First-principles data

Calculations on intermetallic CoPd3Ni4(100) surface (I4/mmm) (t_film = 3.7 Å) with GGA-PBEsol yield a work function of 5.03 eV.

With MS0, we obtain for a (10-10)-oriented surface of lithium ytterbium copper phosphide LiYbCu2P2 (P-3m1) (t_film = 13.6 Å) a work function of 4.40 eV.